DFT results

[r2SCAN+rVV10] Tl3Cr2SbSe6 (C2/m): Sb 5s-band center vs. E_F (occupied states) = -8.78 eV, antimony 5p occupation number per atom = 2.4, selenium 4p occupation number per atom = 4.6, Se 4p-band center vs. E_F (occupied states) = -3.39 eV
[DFT (r2SCAN)] Zr2Nb (C2/m): shortest Nb–Nb bond length = 2.62 Å, shortest Zr–Nb bond length = 2.85 Å
[DFT (r2SCAN)] trigonal SrAl₂Sn₂ (P3̄m1, #164): electric field gradient asymmetry η at the tin nucleus = 0.00
[DFT (r2SCAN)] tetragonal Ba₂Pt₃Sn₄Ge (P4̄m2, #115): 450 nm reflectance = 45 %, 550 nm reflectance = 55 %, 633 nm reflectance = 58 %, 650 nm reflectance = 58 %
[DFT (r2SCAN)] La3Rh2(CN)2N (I4/mmm): position of the reflectivity dip = 730 nm, reflectivity at the dip = 26 %
[DFT (r2SCAN)] orthorhombic Fe₅NiPt₆ (Cmmm, #65): shortest Fe–Pt bond length = 2.62 Å, shortest Ni–Pt bond length = 2.63 Å, shortest Fe–Fe bond length = 2.64 Å
[r2SCAN+rVV10] TaPtTe5 (Cmcm): electronic DOS at the Fermi energy = 0.20 per eV per atom
[r2SCAN shifted to the HSE06 gap] rhombohedral Na₅AuAs₂ (R3̄m, #166): n_o(589 nm) = 2.89, refractive index at 589 nm for light polarized along c = 5.16
[r2SCAN+rVV10] orthorhombic CeYTe₃ (Cmcm, #63): volume per atom = 33.2 A^3/atom
[r2SCAN+rVV10] monoclinic Ba₆Pd₂As (C2/m, #12): elastic modulus c11 = 17.3 GPa, elastic modulus c12 = 8.0 GPa, elastic modulus c13 = 9.9 GPa, elastic modulus c22 = 29.1 GPa, elastic modulus c23 = 6.8 GPa, elastic modulus c33 = 23.0 GPa
[DFT (r2SCAN)] orthorhombic Ti₅Nb₅Ge₆ (Amm2, #38): real part of the dielectric function at 633 nm = 5.0, ε″(633 nm) = 24
[r2SCAN+rVV10] trigonal CrTeBr (P3m1, #156): E_form = -0.74 eV atom⁻¹
[r2SCAN+U] rhombohedral Sr₂V(BO₃)₂ (R3̄m, #166): shortest B–O bond length = 1.38 Å, shortest V–O bond length = 2.13 Å, shortest Sr–O bond length = 2.65 Å
[r2SCAN+rVV10] Tl3Ca2TaS6 (C2/m): E_form = -1.33 eV atom⁻¹
[DFT (r2SCAN)] SrPd3In2 (P63/mmc): color coordinate L* = 76, color coordinate a* = 3, CIELAB yellow-blue coordinate b* = 4, CIELAB chroma = 5
[r2SCAN shifted to the HSE06 gap] monoclinic Na₂MgUS₄ (P2/m, #10): n at 589 nm along the indicatrix axis 37° from the crystallographic c axis = 2.13, index of refraction at 18° to the a-axis for a wavelength of 589 nm = 2.28, b-axis refractive index at 589 nm = 2.47
[DFT (r2SCAN)] cubic Y₄SiSe₃ (Pm3̄m, #221): average QTAIM charge of Y = 1.73 e, average QTAIM charge of Si = -2.11 e, average QTAIM charge of Se = -1.60 e
[DFT (r2SCAN)] orthorhombic YAgZn₃ (Cmcm, #63): bulk modulus = 86 GPa
[r2SCAN+rVV10] tetragonal Rb₃Ca₂Cl₇ (I4/mmm, #139): mean atoms-in-molecules (AIM) basin volume for Rb = 30.4 Å3, mean atoms-in-molecules (AIM) basin volume for Ca = 12.4 Å3, mean atoms-in-molecules (AIM) basin volume for Cl = 35.9 Å3
[r2SCAN+U] monoclinic Ba₂Co(BO₃)₂ (C2/m, #12): cobalt electric field gradient (V_zz) = 8.79 ×10²¹ V/m², electric field gradient asymmetry η at the cobalt nucleus = 0.82, absolute value of the nuclear quadrupole coupling constant of cobalt = 89.3 MHz, highest ν_NQR(Co) = 17.8 MHz
[DFT (r2SCAN)] monoclinic SrAl₂TeO₆ (C2/c, #15): bulk modulus = 76 GPa
[DFT (r2SCAN)] orthorhombic YZrCu (Cmcm, #63): ρλ product along the least favorable axis = 45.4 ×10⁻¹⁶ Ω m²
[DFT (r2SCAN)] triclinic Ag₆ZnSn (P1̄, #2): imaginary part of the interband dielectric function at 0.5 eV = 92, imaginary part of the interband dielectric function at 0.75 eV = 73, imaginary part of the interband dielectric function at 1 eV = 48, imaginary part of the interband dielectric function at 1.25 eV = 38, imaginary part of the interband dielectric function at 1.5 eV = 24, imaginary part of the interband dielectric function at 2 eV = 12
[DFT (r2SCAN)] tetragonal SrPt₂AlSn (P4/nmm, #129): platinum 5d occupation number per atom = 9.2, Pt 5d-band center vs. E_F (occupied states) = -3.54 eV, aluminum 3p occupation number per atom = 2.2, Al 3p-band center vs. E_F (occupied states) = -3.31 eV, tin 5s occupation number per atom = 1.5, Sn 5s-band center vs. E_F (occupied states) = -7.89 eV
[DFT (r2SCAN)] tetragonal ZnGa₃As₄ (I4̄2m, #121): absolute value of the nuclear quadrupole coupling constant of arsenic = 40.1 MHz, highest ν_NQR(As) = 20.1 MHz
[DFT (r2SCAN)] Sr5In2Bi (I4/mcm): Sr 4d contribution to N(E_F) in states per eV per Sr atom = 0.34, In 5s contribution to N(E_F) in states per eV per In atom = 0.012, In 5p contribution to N(E_F) in states per eV per In atom = 0.56, Bi 6s contribution to N(E_F) in states per eV per Bi atom = 0.005, Bi 6p contribution to N(E_F) in states per eV per Bi atom = 0.085
[hybrid DFT (HSE06)] KBaRhF6 (F-43m): computed smallest valence-to-conduction band separation at the same k-point = 4.64 eV, computed E_g^SOC = 4.55 eV
[r2SCAN+rVV10] monoclinic HfTeSe₄ (P2/m, #10): m*_e (∥ layers) = 0.18 m₀, density-of-states mass of conduction electrons = 0.26 m₀, effective DOS N_c (T = 300 K) = 3.3e+18 cm⁻³, energy separation to the next conduction band = 0.34 eV, effective mass of a hole (m*_h) = 0.31 m₀, in-plane hole effective mass = 0.24 m₀
[DFT (r2SCAN)] LaHg3 (P63/mmc): ρλ product along the least favorable axis = 15.9 ×10⁻¹⁶ Ω m²
[r2SCAN+U+rVV10] trigonal Ni₃Ge₂O₅(OH)₄ (P31m, #157): ab-plane hole mass = 1.9 m₀
[DFT (r2SCAN)] orthorhombic Mg₂FeRuP₂ (Ibam, #72): ρλ product along the least favorable axis = 67.9 ×10⁻¹⁶ Ω m²
[r2SCAN+U] orthorhombic CuNiCrO₄ (Imma, #74): elastic modulus c44 = 73.5 GPa, elastic modulus c55 = 76.1 GPa, elastic modulus c66 = 40.1 GPa